r2SCAN meta-GGA run on cubic gallium phosphide, Ag_Ga defect, M_tot = 2 μ_B at q = 0, M_tot = 1 μ_B at q = -1 (remark: the spin is unsure) finished: mass-weighted atomic displacement between the relaxed 0 and -1 charge states = 1.56 amu^½ Å, maximum atomic displacement between charge states 0 and -1 = 0.07 Å